Calculated properties

[r²SCAN] NbTc₄Ti₃ (3 1 4) [I4/mmm]: work function = 3.94 eV
[r²SCAN] NiAs-type AlAs (101̄0): work function = 5.42 eV
[r²SCAN] Sr2Th3CSb3 [P63/mcm], (10-12) surface: work function = 2.88 eV
[r²SCAN] AlNiSc (0 0 1) [Cmcm], no spin: work function = 3.22 eV
[r²SCAN] InO₅V₂ (1 0 0) [Cmcm]: work function = 4.16 eV
[r²SCAN] Zr26N27 [Fm-3m], (100) surface: work function = 2.13 eV
[r²SCAN] CTa₂ (101̄0) [P6₃/mmc]: work function = 4.82 eV
[r²SCAN] Ir₂PtZr (1 1 0) [P4/mmm]: work function = 4.44 eV